Calculations on Mn-doped orthorhombic Pbcn HfO2 with 3.12% of cation sites doped and charge-compensating O vacancies on 1.56% of O sites (zero external stress, random alloy modelled by one Hf31MnO63 SQS) with LDA (remark: not checked against measurements) yield a smallest pseudocubic lattice constant of 4.891 angstrom, an intermediate pseudo-cubic cell parameter of 5.146 angstrom and a longest pseudocubic axis of 5.621 angstrom.

With PBEsol, we obtain for Er-doped tetragonal (P42/nmc) ZrO2 with Er on 6.25% of cation sites and compensating vacancies on 1.56% of O sites (epitaxially strained to the (001) plane of the polar phase at +2% biaxial strain, in its own lowest-energy orientation, single Zr30Er2O63 SQS) (remark: not checked against measurements; the tetragonal cell is distorted, and is tetragonal only on average) a smallest pseudocubic lattice constant of 5.092 angstrom, an intermediate pseudo-cubic cell parameter of 5.166 angstrom and a longest pseudocubic axis of 5.370 angstrom.

Calculations on monoclinic (P21/c) ZrO2 with La on 12.5% of cation sites and F on 6.25% of anion sites (zero external stress, random alloy modelled by one Zr28La4O60F4 SQS) with LDA (remark: not checked against measurements) yield a smallest pseudocubic lattice constant of 5.196 angstrom, an intermediate pseudo-cubic cell parameter of 5.200 angstrom and a longest pseudocubic axis of 5.341 angstrom.

Calculations on orthorhombic antipolar Hf0.5Zr0.5O2 (space group No. 61, Pbca) containing barium on 9.38% of its cation sites and charge-balancing oxygen vacancies on 4.69% of its O sites (zero external stress, random alloy modelled by one Zr15Hf14Ba3O61 SQS) with LDA (remark: not checked against measurements) yield a smallest pseudocubic lattice constant of 5.027 angstrom, an intermediate pseudo-cubic cell parameter of 5.095 angstrom and a longest pseudocubic axis of 5.229 angstrom.

Calculations on P21/c HfO2 with 12.5% of the cations replaced by B, charge-balanced by O vacancies at 3.12% site concentration (zero external stress, random alloy modelled by one Hf28B4O62 SQS) with r²SCAN (remark: not checked against measurements) yield a smallest pseudocubic lattice constant of 5.125 angstrom, an intermediate pseudo-cubic cell parameter of 5.139 angstrom and a longest pseudocubic axis of 5.280 angstrom.

Calculations on antipolar o-HfO2 (Pbca) containing 6.25% Gd and 3.12% Ti on a cation basis plus compensating V_O on 1.56% of the O sublattice (zero external stress, random alloy modelled by one Hf29Gd2TiO63 SQS) with r²SCAN (remark: not checked against measurements) yield a smallest pseudocubic lattice constant of 5.041 angstrom, an intermediate pseudo-cubic cell parameter of 5.072 angstrom and a longest pseudocubic axis of 5.244 angstrom.

Calculations on orthorhombic antipolar ZrO2 (space group No. 61, Pbca) containing boron on 6.25% of its cation sites and charge-balancing oxygen vacancies on 1.56% of its O sites (zero external stress, random alloy modelled by one Zr30B2O63 SQS) with LDA (remark: not checked against measurements) yield a smallest pseudocubic lattice constant of 5.013 angstrom, an intermediate pseudo-cubic cell parameter of 5.021 angstrom and a longest pseudocubic axis of 5.191 angstrom.

Calculations on orthorhombic antipolar Hf0.5Zr0.5O2 (space group No. 61, Pbca) containing aluminum on 6.25% of its cation sites and charge-balancing oxygen vacancies on 1.56% of its O sites (epitaxially strained to the (111) plane of the polar phase at -3% biaxial strain, in its own lowest-energy orientation, single Hf15Zr15Al2O63 SQS) with r²SCAN (remark: not checked against measurements) yield a smallest pseudocubic lattice constant of 4.954 angstrom, an intermediate pseudo-cubic cell parameter of 5.031 angstrom and a longest pseudocubic axis of 5.193 angstrom.

With PBEsol, we obtain for tetragonal (P42/nmc) HfO2 with Y on 6.25% of the cation sites and compensating vacancies on 1.56% of the O sites (clamped to the polar phase's (001) plane at -2% biaxial strain, in its own lowest orientation, one quasi-random Hf30Y2O63 cell) (remark: not checked against measurements) a smallest pseudocubic lattice constant of 4.932 angstrom, an intermediate pseudo-cubic cell parameter of 5.110 angstrom and a longest pseudocubic axis of 5.136 angstrom.

With r²SCAN, we obtain for orthorhombic antipolar Hf0.5Zr0.5O2 (space group No. 61, Pbca) containing gallium on 18.8% of its cation sites and charge-balancing oxygen vacancies on 4.69% of its O sites (zero external stress, random alloy modelled by one Hf13Zr13Ga6O61 SQS) (remark: not checked against measurements) a smallest pseudocubic lattice constant of 5.012 angstrom, an intermediate pseudo-cubic cell parameter of 5.056 angstrom and a longest pseudocubic axis of 5.190 angstrom.

With LDA, we obtain for P21/c Hf0.5Zr0.5O2 with 3.12% of the cations replaced by Sr, charge-balanced by O vacancies at 1.56% site concentration (epitaxially strained to the (001) plane of the polar phase at +2% biaxial strain, in its own lowest-energy orientation, single Zr16Hf15SrO63 SQS) (remark: not checked against measurements) a smallest pseudocubic lattice constant of 5.103 angstrom, an intermediate pseudo-cubic cell parameter of 5.106 angstrom and a longest pseudocubic axis of 5.311 angstrom.

With PBEsol, we obtain for antipolar orthorhombic (Pbca) ZrO2 with Al on 12.5% of the cation sites and Ta on 12.5% of the cation sites (stress-free, one quasi-random Zr24Al4Ta4O64 cell) (remark: not checked against measurements) a smallest pseudocubic lattice constant of 4.954 angstrom, an intermediate pseudo-cubic cell parameter of 5.024 angstrom and a longest pseudocubic axis of 5.185 angstrom.

With r2SCAN+rVV10, we obtain for non-polar orthorhombic (Pbcn) HfO2 with N on 3.12% of the anion sites and compensating vacancies on 1.56% of the O sites (fully relaxed Hf32O61N2 supercell) (remark: not checked against measurements) a smallest pseudocubic lattice constant of 4.920 angstrom, an intermediate pseudo-cubic cell parameter of 5.205 angstrom and a longest pseudocubic axis of 5.693 angstrom.

With LDA, we obtain for monoclinic (P21/c) HfO2 with Ca on 6.25% of the cation sites and Mo on 6.25% of the cation sites (stress-free, one quasi-random Hf28Ca2Mo2O64 cell) (remark: not checked against measurements) a smallest pseudocubic lattice constant of 5.053 angstrom, an intermediate pseudo-cubic cell parameter of 5.149 angstrom and a longest pseudocubic axis of 5.207 angstrom.

With PBEsol, we obtain for HfO2 in the tetragonal P42/nmc phase with 3.12% tin substitution on the cation sublattice (zero external stress, random alloy modelled by one Hf31SnO64 SQS) (remark: not checked against measurements) a smallest pseudocubic lattice constant of 5.047 angstrom, an intermediate pseudo-cubic cell parameter of 5.047 angstrom and a longest pseudocubic axis of 5.174 angstrom.

With LDA, we obtain for Ce-doped monoclinic ZrO2 (space group P21/c), 12.5% of cation sites, with the dopants filling adjacent cation planes one after another normal to the b axis of the polar phase (fully relaxed Zr28Ce4O64 supercell) a smallest pseudocubic lattice constant of 5.140 angstrom, an intermediate pseudo-cubic cell parameter of 5.224 angstrom and a longest pseudocubic axis of 5.258 angstrom.

Calculations on Sc/Ta co-substituted ZrO2 (monoclinic, P21/c) with cation fractions of 3.12% and 3.12%, respectively (zero external stress, random alloy modelled by one Zr30ScTaO64 SQS) with PBEsol (remark: not checked against measurements) yield a smallest pseudocubic lattice constant of 5.121 angstrom, an intermediate pseudo-cubic cell parameter of 5.203 angstrom and a longest pseudocubic axis of 5.289 angstrom.

Calculations on Ce-substituted Pbca ZrO2 (antipolar orthorhombic), Ce/(all cations) = 12.5% (zero external stress, random alloy modelled by one Zr28Ce4O64 SQS) with r²SCAN yield a smallest pseudocubic lattice constant of 5.103 angstrom, an intermediate pseudo-cubic cell parameter of 5.151 angstrom and a longest pseudocubic axis of 5.305 angstrom.

Calculations on Ca-doped tetragonal (P42/nmc) ZrO2 with Ca on 3.12% of cation sites and compensating vacancies on 1.56% of O sites (epitaxially strained to the (001) plane of the polar phase at -3% biaxial strain, in its own lowest-energy orientation, single Zr31CaO63 SQS) with LDA (remark: not checked against measurements) yield a smallest pseudocubic lattice constant of 4.869 angstrom, an intermediate pseudo-cubic cell parameter of 5.058 angstrom and a longest pseudocubic axis of 5.148 angstrom.

With HSE06, we obtain for Y,Ga-codoped m-ZrO2 (P21/c), 6.25% Y and 6.25% Ga per cation site, compensating V_O on 3.12% of O sites (zero external stress, random alloy modelled by one Zr28Y2Ga2O62 SQS) (remark: not checked against measurements) a smallest pseudocubic lattice constant of 5.180 angstrom, an intermediate pseudo-cubic cell parameter of 5.192 angstrom and a longest pseudocubic axis of 5.316 angstrom.

With r²SCAN, we obtain for Al-doped tetragonal (P42/nmc) HfO2 with Al on 6.25% of cation sites and compensating vacancies on 1.56% of O sites (epitaxially strained to the (111) plane of the polar phase at +2% biaxial strain, in its own lowest-energy orientation, single Hf30Al2O63 SQS) (remark: not checked against measurements; the tetragonal cell is distorted, and is tetragonal only on average) a smallest pseudocubic lattice constant of 5.077 angstrom, an intermediate pseudo-cubic cell parameter of 5.084 angstrom and a longest pseudocubic axis of 5.251 angstrom.

Calculations on tetragonal (P42/nmc) Hf0.5Zr0.5O2 doped with Sc on 6.25% of the cation sites, with compensating vacancies on 1.56% and uncompensated vacancies on 1.56% of the O sites (zero external stress, random alloy modelled by one Hf15Zr15Sc2O62 SQS) with PBEsol (remark: not checked against measurements; the tetragonal cell is distorted, and is tetragonal only on average) yield a smallest pseudocubic lattice constant of 5.059 angstrom, an intermediate pseudo-cubic cell parameter of 5.062 angstrom and a longest pseudocubic axis of 5.150 angstrom.

Calculations on Si-substituted Pca2₁ ZrO2, 6.25% of cation sites (epitaxially strained to the (001) plane of the polar phase at +3% biaxial strain, in its own lowest-energy orientation, single Zr30Si2O64 SQS) with PBEsol (remark: not checked against measurements; the best-oriented polar phase is strongly distorted) yield a smallest pseudocubic lattice constant of 4.955 angstrom, an intermediate pseudo-cubic cell parameter of 5.189 angstrom and a longest pseudocubic axis of 5.449 angstrom.

With LDA, we obtain for monoclinic (P21/c) ZrO2 with Ti on 6.25% of the cation sites (clamped to the polar phase's (111) plane at +1% biaxial strain, in its own lowest orientation, one quasi-random Zr30Ti2O64 cell) (remark: not checked against measurements) a smallest pseudocubic lattice constant of 4.882 angstrom, an intermediate pseudo-cubic cell parameter of 5.029 angstrom and a longest pseudocubic axis of 5.256 angstrom.